Calculated properties

DFT-PBEsol predicts that Sr₃GeSe (P3m1) (remark: doubtful) has a harmonic mean of the directional hole effective masses of 0.447 m_e.